Q: What does LDA give for a neutral V_{Ca} center (8-fold site) in Sn₃IrCa₃ (space group No. 2) (28-atom supercell, elemental reference states) (remark: doubtful: it includes the strain energy of another functional's geometry)?
A: The formation energy is 3.28 eV.

Q: What does r²SCAN-L give for a neutral Sn_{S} center in SnPbSSe (space group No. 10) (32-atom supercell, elemental reference states) (remark: doubtful: it includes the strain energy of another functional's geometry)?
A: The formation energy is 2.15 eV.

Task: estimate the r²SCAN+rVV10 result for a neutral Mn_{W} center in Mn₄CrW (space group No. 216) (24-atom supercell, elemental reference states) (remark: doubtful: the cells may differ in a second way, such as a distortion that only some of them made, so their differences needn't come from the stated change).
Answer: formation energy -1.10 eV

Task: estimate the SevenNet-l3i5 (machine-learned potential) result for a neutral P interstitial in Ni12P5 (space group P-1) (34-atom cell, P-rich).
Answer: formation energy 1.60 eV